{"compound": "a regular Hf-O bond near the interface of HfO2/nitrided SiO2 on Si(001)", "system": "1.1 Å into the amorphous SiO2 from interface 2, the first interface of SiO2 with HfO2, total charge 0, reaction: Hf-O + HF → Hf-F + H-O", "method": "r2SCAN meta-GGA", "remark": "one path at one site in one model; may include a change elsewhere in the stack; the end is hardly a minimum; not checked against measurements", "ΔE = E_final − E_initial [eV]": 1.70}
{"compound": "vacant O site near the interface of orthorhombic-phase HfO2(100) on amorphous SiO2", "system": "0.3 Å into the orthorhombic HfO2 from interface 1, total charge +2, reaction: H in the O vacancy + H on a nearby anion → the vacancy + H2", "method": "r2SCAN meta-GGA", "remark": "one path at one site in one model; an end point may not be fully relaxed; the path dips below its end; not checked against measurements", "ΔE = E_final − E_initial [eV]": -0.33}